Calculated properties

Within r2SCAN molecular dynamics, the recoil ejection of Br from the surface of initially clean Al(111) surface with Br at a coverage of 1.2 × 10¹⁴ cm⁻² (kick along the outward normal to the Br atom, which has 1 Br-Al bond to the surface and is outermost, 0.83 nm² cell at 0 K, one trajectory after a recoil of 3.66 eV, the departing fragment being the kicked atoms with any ligands that hung on them, less any that have broken away) is found to have a largest surface-ward force on the departing fragment of 2.03 eV/Å and a rise of the departing fragment at the peak restoring force of 2.09 Å. Within RPBE//rev-vdW-DF2, Cl transfer from adsorbed NiCl₂ to the Ni/Si-terminated NiSi(010) surface (unit cell with b < a < c) to give NiCl* and Cl* (remark: the saddle has no imaginary mode on a rigid slab; it probably has a faster way to split) is found to have a forward barrier Ea,fwd, referenced to the adsorbed reactant of 0.02 eV and an ETS relative to the gas-phase reactant of -2.66 eV. An O atom (neighbours Zn at 1.88 Å (which has 4 O), Zn at 1.91 Å (3 O), Zn at 1.93 Å (4 O)) in amorphous gallium-zinc oxide (1:2 Ga:Zn) (defect-free, melt-quenched sample 4, broadened by 1 eV, energy scale aligned to the experimental peak of ZnO) was studied in r2SCAN with half a core hole (remark: such values missed their lab check; a learned potential made the glass), where its O K-edge absorption onset at a cross section of 0.25 Mb equals 531.70 eV, its O K-edge XAS centroid (528–548 eV) equals 538.62 eV, its position of the 1st of 4 absorption peaks at the O K edge equals 534.1 eV, its O K-edge absorption peak energy (2nd of 4 peaks) equals 535.7 eV, its O K-edge photoabsorption peak location (no. 3 of 4) equals 541.5 eV and its O K-edge XAS peak position (4th of 4 peaks) equals 543.7 eV. Sb/W(100) (single adatom) was studied in transition-state theory on r2SCAN+rVV10 (remark: this method missed its lab check on barriers; the slab's magnetism may be an artefact), where its surface-diffusion hop rate per path, lowest-barrier direction, 25 °C equals 2.5e-09 s⁻¹, its surface-diffusion hop rate per path, lowest-barrier direction, 100 °C equals 4.6e-05 s⁻¹, its surface-diffusion hop rate per path, lowest-barrier direction, 250 °C equals 3.3 s⁻¹ and its surface-diffusion hop rate per path, lowest-barrier direction, 400 °C equals 1600 s⁻¹. (001)-oriented tetragonal P4mm BaTiO₃ sandwiched between a SrO-terminated SrRuO₃(001) bottom electrode and a SrO-terminated SrMoO₃(001) top electrode, electrodes shorted (17 cation planes thick, ending in TiO2, cubic perovskite SrRuO3 and cubic perovskite SrMoO3 strained to fit the film, abrupt single-domain model, polarized away from the top interface, reached by spontaneous reversal from the opposite polarity, planes counted from the interface that the polarization points away from) was studied in r2SCAN+rVV10 (remark: not checked against measurements), where its polar cation–anion off-centring along the film normal in cation layer 7 equals 0.13 Å, its polar cation–anion off-centring along the film normal in cation layer 8 equals 0.11 Å, its polar cation–anion off-centring along the film normal in cation layer 9 equals 0.13 Å, its polar cation–anion off-centring along the film normal in cation layer 10 equals 0.11 Å, its polar cation–anion off-centring along the film normal in cation layer 11 equals 0.13 Å and its polar cation–anion off-centring along the film normal in cation layer 12 equals 0.11 Å. dissociative electron ionisation of an isolated BCl₂(NiPr₂) molecule into BCl₂⁺, neutral NiPr₂ and 2 outgoing electrons was studied in B2GP-PLYP-D3(BJ)//ωB97X-D3(BJ) (remark: not checked against measurements), where its thermochemical threshold Eth(0 K) equals 12.51 eV. Within PW6B95-D3(BJ)//ωB97X-D3(BJ), the product complex of the gas-phase protolysis Cu(iPr-amd) + H2O2 → Cu(OOH) + HiPr-amd (singlet; HiPr-amd: N,N'-diisopropylacetamidine, iPr-amd: N,N'-diisopropylacetamidinate) (remark: not checked against measurements) is found to have a ΔH(298 K) relative to separated reactants of -158.6 kJ mol⁻¹. a V_O filled by two H in amorphous In-Ga-O, In:Ga = 1:2 (per-site values, averaged) was studied in HISS + transition-state theory with r2SCAN prefactors (remark: a learned potential made the glass; not checked against measurements; only 4 of 8 sites gave a value; a larger cell would probably lower r2SCAN's barrier at some sites), where its log10 of the per-second rate, lowest barrier, for 2 M–H → M–H + hydroxyl at charge 0 and 100 °C equals -2.5, its log10 of the per-second rate, lowest barrier, for 2 M–H → M–H + hydroxyl at charge 0 and 250 °C equals 2.0 and its log10 of the per-second rate, lowest barrier, for 2 M–H → M–H + hydroxyl at charge 0 and 400 °C equals 4.5. An O atom (bonded to 3 Ga and 1 Zn; 2.44 Å from the defect) at an O vacancy holding one H (charge -1; as H on metal; the missing O was bonded to 3 Ga; nearest metals Ga at 1.7 Å, Ga at 1.8 Å, Ga at 2.2 Å, Zn at 2.9 Å and Ga at 3.1 Å) in amorphous gallium-zinc oxide (2:1 Ga:Zn) was studied in HSE06 on r2SCAN geometries (remark: such values missed their lab check; a learned potential made the glass; metals trap two of the electrons), where its ¹⁷O quadrupolar coupling constant C_Q equals -2.82 MHz. interfacial Ni in the Ir(111)/SiO₂(0001) coincidence interface (crystalline SiO₂, α-quartz structure, O-terminated) (Γ = 1/0.83 atoms/nm², 13:4 interface supercell, twisted by 13.9°, SiO₂ lattice strained -0.4% and -0.4%) was studied in PBEsol (remark: the same calculation in r2SCAN missed its lab check; an idealized interface, with no sites tried inside the SiO2; the partner has distorted; may depend strongly on the coverage; the fracture surfaces are metastable; the bare oxygen-rich face may have a lower form), where its Rice-Wang embrittlement energy per solute atom, signed negative for embrittlers and positive for cohesion enhancers, solute ending up on the Ir fracture surface equals 0.66 eV. Within r2SCAN+rVV10, AlN:Mg,Zr (16.7 and 16.7 cat%, respectively), layered hexagonal structure with the layers fixed flat (on a wurtzite-phase (0001) template at -1% epitaxial strain, single quasirandom Al₃₂Mg₈Zr₈N₄₈ supercell) is found to have a volume per cation of 20.53 Å^3, a c/a of 1.432 and a σin-plane, mean (+ tensile, − compressive) of -30.9 GPa. the F dopant at the O site of amorphous In-Zn-O with cation ratio In:Zn = 1:5 was studied in HSE06 (remark: a learned potential made the glass; not checked against measurements; a lower hop is often missed; one hop doesn't show how mobile it is; the sites that gave a value needn't be typical), where its standard deviation over sites of the lowest single-hop barrier for F migration, charge +1 equals 0.42 eV. A Ga atom (bonded to 4 O; 3.64 Å from the defect) at an O vacancy holding one H (charge +1; as H on metal; the missing O was bonded to 2 In and 1 Ga; nearest metals Ga at 1.7 Å, In at 2.2 Å, In at 2.3 Å, In at 3.6 Å and In at 3.7 Å) in amorphous indium-gallium oxide (1:1 In:Ga) was studied in HSE06 on r2SCAN geometries (remark: such values missed their lab check; a learned potential made the glass; the sign means little, as η is near 1), where its ⁷¹Ga quadrupole coupling constant (C_Q) equals -20.0 MHz. thermal ALD of Ir on Ir(100) using Ir(C₂H₄)₂(acac) and NH₃ (doses: 10 Pa for 2 s then 100 Pa for 10 s, with 5 s purges, acac: acetylacetonate) was studied in a mean-field microkinetic model on optB88-vdW//rev-vdW-DF2 (worse than guessing on published processes) (remark: this model missed its lab check; the precursor already loosens a ligand as it lands; the model has no sink for the precursor's carbon, so any that stays limits growth; saturation is unsure, as dense layers rebuild the surface; self-limited growth), where its net growth per cycle (GPC) of Ir at 400 °C equals 1.0 atoms/nm². The reaction 1/2 Cl2(g) → Cl(surface) on Si(111)(2×2) + 11.7 Cl/nm², adsorbed on the bare adatom–rest-atom surface (cell area 1.53 nm²) was studied in RPBE//r2SCAN+rVV10 (remark: r2SCAN+rVV10 missed its lab check on metals; a rebuilt layer, which a real surface needn't reach), where its mean ΔE_rxn from zero up to this coverage equals -1.86 eV and its mean differential reaction energy over the coverage step from 10.4 per nm² to this coverage equals -0.76 eV. Within r2SCAN, layered hexagonal (held flat) Al0.75Sc0.25N with O on 6.25% of the anion sites and compensating vacancies on 2.08% of the cation sites (clamped to the wurtzite phase's (0001) plane at 0% biaxial strain, one quasi-random Al35Sc12N45O3 cell) (remark: not checked against measurements) is found to have a ΔE vs. wurtzite film of 291.8 meV per formula unit. A defect pair of a Ga substitutional and an As substitutional (Ga(Ge)–As(Ge)) in Ge (global-minimum configuration found for each charge state) was studied in r2SCAN, where its defect relaxation volume for q = 0 equals 1.3 Å^3, its rate of change of formation energy with (001) in-plane biaxial tensile strain at charge 0 equals -8 meV/%, its rate of change of the formation energy with uniaxial-stress tensile strain along [110], q = 0, lowest value over orientations equals -5 meV/% and its maximum ∂E_form/∂ε over orientations, uniaxial tension along [110] with lateral relaxation, charge state 0 equals -3 meV/%. Within r2SCAN+rVV10, MeOH adsorbed on graphite(0001) (not dissociated, surface concentration 0.77E14 cm-2) is found to have a shortest non-bonded adsorbate H to surface C distance of 2.58 Å, a largest C-O bond length change upon adsorption of -0.002 Å, a largest C-H bond length change upon adsorption of 0.002 Å and a largest O-H bond length change upon adsorption of 0.001 Å. the B(OH)F-OSi(OH)₃ + H₂F₃⁻ reaction in water (B–O cleavage, borosilicate glass cluster model) (3 additional explicit H₂O, etchant at 1 mol L⁻¹, associative reaction path) was studied in ωB97M-V/SMD//B3LYP-D4 (remark: this method missed its lab check; rough, as its top isn't a saddle), where its gas-phase electronic component of the free-energy barrier at 25 °C equals 12.2 kJ mol⁻¹, its solvation part of ΔG_act (continuum model, T = 25 °C) equals 34.3 kJ mol⁻¹, its zero-point component ΔE_ZPE of the Gibbs activation energy at 25 °C equals -4.9 kJ mol⁻¹, its ΔH‡_thermal (25 °C, excl. ZPE) equals 2.1 kJ mol⁻¹ and its entropy correction (-TΔS) to the Gibbs activation energy at 25 °C equals -4.1 kJ mol⁻¹. A Zn atom (neighbours O at 1.93, 1.97, 1.98 and 2.13 Å; nearest metal Zn at 2.78 Å; 2.7 Å from the defect) at interstitial H (charge +1; as a hydroxyl; nearest metals Zn at 2.5 Å, Zn at 2.5 Å, Zn at 2.7 Å, Zn at 2.7 Å and In at 2.8 Å) in amorphous indium-zinc oxide (1:2 In:Zn) was studied in LAK on r2SCAN geometries (remark: such values missed their lab check; a learned potential made the glass), where its C_Q(⁶⁷Zn) equals 23.3 MHz and its quadrupolar asymmetry parameter ηQ equals 0.63. the overall deposition reaction CoH(PF₃)₄(g) + 4/3 O₃(g) → Co(s) + 4 POF₃(g) + 1/2 H₂(g) was studied in ωB97M-V with measured sublimation enthalpies (remark: this method missed its lab check), where its 298 K reaction enthalpy equals -13.28 eV. Within rev-vdW-DF2, an ordered monolayer of the carboxylic acid C12H25NO2 (R-COOH → RCOO* + ½ H2, R = 11-aminoundecyl) on bare Pt(111) (remark: not checked against measurements; a small difference, which magnifies errors) is found to have a ΔE per added molecule (3.75 → 4.28 molecules/nm², ΔE < 0 favorable) of -1.1 eV and a ΔE per added molecule (4.28 → 5.00 molecules/nm², ΔE < 0 favorable) of -1.1 eV. Within ωB97M-V//r2SCAN+rVV10, the reaction Al* + 3 F* + CH3COOH(g) → Al vacancy + AlF2(CH3COO)(g) + HF(g) at a top Al atom (originally bonded to 5 F) on α-AlF3(01-12) at its fivefold site (1.92 nm² cell) (remark: r2SCAN+rVV10 missed its lab check on which materials etch) is found to have an overall reaction energy per removed atom of 4.98 eV. the gas-phase dissociative ionization e⁻ + ScCl3(NMe3) → ScCl3 + NMe3⁺ + 2 e⁻ was studied in ωB97M-V//ωB97X-D3(BJ) (remark: not checked against measurements), where its thermochemical threshold Eth(0 K) equals 9.57 eV. the gas-phase reaction GeH₂I₂ + HI → GeHI₃ + H₂ was studied in PBE0-D3(BJ)//ωB97X-D3(BJ) (remark: the same calculation in ωB97M-V missed its lab check on activation energies), where its activation enthalpy ΔH‡ at 298 K for the singlet pathway from isolated reactants equals 141.8 kJ mol⁻¹. The reaction O(g) → O(surface) on initially adsorbate-free p(2×2) buckled-dimer Si₀.₅Ge₀.₅(100), bearing 19.6 adsorbed O atoms per nm² (cell area 1.23 nm²) was studied in HSE06//r2SCAN+rVV10 (remark: r2SCAN+rVV10 missed its lab check on metals; a rebuilt layer, which a real surface needn't reach; one random arrangement of the alloy), where its mean ΔE_rxn from zero up to this coverage equals -6.61 eV. the elementary step cyclo[CH(CH₃)CH₂CH₂CH₂CH₂]* → cyclo[C(CH₃)CH₂CH₂CH₂CH₂]* + H* on ZrSi₂(021) with Si termination (lattice setting c < a < b) was studied in harmonic transition-state theory on r2SCAN+rVV10//rev-vdW-DF2 (remark: the same calculation in rev-vdW-DF2 missed its lab check on barriers), where its decadic logarithm of the forward rate coefficient in s⁻¹ at 200 °C equals 4.1, its decadic logarithm of the forward rate coefficient in s⁻¹ at 300 °C equals 5.7, its decadic logarithm of the forward rate coefficient in s⁻¹ at 400 °C equals 6.8, its log10 of the reverse reaction rate per site in s⁻¹ at unit coverages and 300 °C equals 0.1 and its log10 of the reactive uptake coefficient per gas-surface collision at T = 300 °C equals -6.8. Within rev-vdW-DF2//r2SCAN+rVV10, 4H-SiC(000-1), with one H on each top C atom, after replacing 9.2 H per nm² by I (0.98 nm² cell) (remark: on the hexagonally stacked one of this polytype's two terraces; r2SCAN+rVV10 missed its lab check on level shifts; this coverage is unstable against its neighbours, or a lower structure was missed) is found to have a shift of the vacuum level from the unmodified surface, relative to the potential deep in the slab of 1.11 eV. polar orthorhombic (Pca21) Hf₀.₅Zr₀.₅O₂ with Zn on 3.12% of the cation sites and W on 3.12% of the cation sites (fully relaxed, single Hf₁₅Zr₁₅ZnWO₆₄ SQS) was studied in HSE06 (remark: not checked against measurements), where its bulk modulus K (VRH) equals 191 GPa and its polycrystalline shear modulus in the Hill approximation equals 104 GPa. Within ωB97M-V/SMD//B3LYP-D4, the intermediate in the aqueous cleavage of the Si-O bond of Si(NH2)(OH)2-OSiH3 (a cluster model of silicon oxynitride) by H2PO4⁻ (3 further explicit waters, etchant at 1 mol/L, associative path; at this point: adduct) is found to have a bond order (Wiberg) of the Si–O linkage to the departing fragment of 0.65, a q_IAO(central Si) of 1.85 e and a net atomic charge of the leaving O from IAO population analysis of -1.03 e. A surface Hf atom (bonded to 5 O, and to Cl of the adsorbate; 0.8 Å below the adsorbate-free surface's top heavy atom; one of 2 alike) beside reacted SiCl4 (split into Cl3Si (on Hf and O) and Cl (on Hf)) on bare monoclinic HfO2(001) (coverage 0.95 per nm²) was studied in PBEsol ΔSCF on r2SCAN+rVV10 geometries (remark: its lab check passed, but had no case like this; the surface is metastable, as it has a lower form; includes a rearrangement of the slab; its calibration, in a metal, may not carry over; other products may be lower; less sure for a transition metal in a compound), where its EB(Hf 4f7/2) (adsorbate-free surface E_vac = 0, calibrated to one experimental line) equals 21.60 eV. Within PBEsol ΔSCF on r2SCAN+rVV10 geometries, an N atom (in C8H20N2Si; bonded to 2 C and Si) of reacted SiH2(NEt2)2 (split into C8H20N2Si (on O and Ru) and 2 × H (on Ru)) on (2×2)-O/Ru(0001) (0.25 ML, hcp hollow) (adsorbed at a surface density of 0.57 × 10¹⁴ per cm²) (remark: its lab check passed, but had no case like this; other products may be lower) is found to have a N 1s BE (vs. EF, one-point calibration to experiment) of 397.97 eV.